{"compound": "Al3BN4", "space_group": "Cm", "method": "DFT (PBEsol)", "remark": "doubtful: the cell and its end members may not have kept one structure", "energy of mixing from AlN and BN in the P63mc structure [meV/atom]": 233.4}